DFT results

Crystal; Space group; System; Method; Energy relative to the P-3m1 order with 50% unlike pairs [meV/atom]
ordered In₀.₅Sc₀.₅N; P3̄m1; P3̄m1-ordered, unlike-pair fraction 25%; SevenNet-l3i5 (machine-learned potential); -8.981